Computed values

Crystal	Case	Method	Remark	EB(W 4f7/2) (EF = 0, calibrated to one experimental line) [eV]	EB(W 4f7/2) − EB(substrate W 4f7/2) [eV]
bare W(110) slab	surface W atom (bonded to 10 W, and to N of the adsorbate; 0.1 Å above the adsorbate-free surface's top heavy atom) beside intact adsorbed NMe3, at a coverage of 0.88/nm²	PBEsol ΔSCF on r²SCAN+rVV10 geometries	its lab check passed, but had no case like this	31.33	-0.07